Ba₃AgIn₂ in Cmmm by r2SCAN → density 5.65 g/cm³
Ce₂SnO₂ in I4/mmm by r2SCAN → density 6.66 g/cm³
MnHfTaO6 in P42nm by r2SCAN+U → density 8.07 g/cm³
Pt₃Ge in Cmcm by r2SCAN → density 17.3 g/cm³
Pd3GaO6 in Cmmm by r2SCAN → density 7.28 g/cm³
Pb6In10S21 in C2/m by r2SCAN → density 5.99 g/cm³
Fe6ZnGe in P-6m2 by r2SCAN → density 8.06 g/cm³
BaMoO4 in Pnma by r2SCAN → density 4.82 g/cm³; vs experiment: BaMoO4 (scheelite, I41/a): density 4.975 g/cm³
CrNi₁₄Ge in P4/mmm by r2SCAN → density 9.08 g/cm³
BaGa2GeO6 in C2/c by r2SCAN → density 4.85 g/cm³
La₂Pt₃CuSn₄ in P-4m2 by r2SCAN → density 10.4 g/cm³
Sm₅Tl₃ in I4/mcm by r2SCAN → density 9.48 g/cm³
U₂Mo₃Ge₄ in P2₁/c by r2SCAN → density 10.8 g/cm³
La₂Sc₂O₅ in Imma by r2SCAN → density 5.68 g/cm³
Ag₂Zn₃Ga₃ in C2/m by r2SCAN → density 7.80 g/cm³
MgPdZn6 in C2/m by r2SCAN (remark: elastically unstable) → density 7.12 g/cm³
MnAu₆Ge in I4/mmm by r2SCAN → density 15.5 g/cm³
Ba₂RuRhGa₆ in Immm by r2SCAN → density 6.64 g/cm³
MnNi₂Pd₈ in C2/m by r2SCAN → density 10.8 g/cm³
SnV₅(PO₄)₆ in P1 by r2SCAN+U → density 3.56 g/cm³
Ag₇Zn₄Al in C2/m by r2SCAN → density 9.06 g/cm³
Au₈Al₂Si in Immm by r2SCAN (remark: elastically unstable) → density 14.5 g/cm³
K₂Pd₃US₆ in Fmmm by r2SCAN → density 4.72 g/cm³
Ca2Pt2AsP in Pmc21 by r2SCAN → density 7.76 g/cm³